DFT results

LC-ωPBE predicts that a Ge dangling bond bonded to two Si atoms and one Ge atom near the interface between SiO2 and fully relaxed Si0.75Ge0.25(001) (1.4 Å into the Si0.75Ge0.25 from interface 1, total charge 0, reaction: Ge• + H2O → Ge-OH + H) (remark: one path at one site in one model; the bonds that change differ from those named; the released atom ends up bonded, not free; the products have a lower arrangement; not checked against measurements) has an energy of the reaction-path end point relative to the neutral dangling bond and H2O at infinite separation of 0.99 eV. HISS predicts that the •Ga≡N3 defect near the interface of SiO2 on polar-face Al0.25Ga0.75N (0.6 Å into the Al0.25Ga0.75N from interface 1, the metal face, (0001), of Al0.25Ga0.75N against SiO2, total charge 0, reaction: Ga• + H2O → Ga-OH + H) (remark: one path at one site in one model; the released atom ends up bonded, not free; the end is hardly a minimum; the products have a lower arrangement; not checked against measurements) has an energy of the reaction-path end point relative to the neutral dangling bond and H2O at infinite separation of -0.31 eV. r2SCAN+rVV10 predicts that a Si dangling bond (backed by two Si and one Ge, a model of the Pb1 centre) near the interface of SiO2/Si0.5Ge0.5(001) strained to Si (1.0 Å into the Si0.5Ge0.5 from interface 1, total charge 0, reaction: Si• + H2O → Si-OH + H) (remark: one path at one site in one model; the released atom ends up bonded, not free; an end point may not be fully relaxed; the products have a lower arrangement; the end differs between HSE06 and r2SCAN; not checked against measurements) has an energy of the reaction-path end point relative to the neutral dangling bond and H2O at infinite separation of 0.31 eV.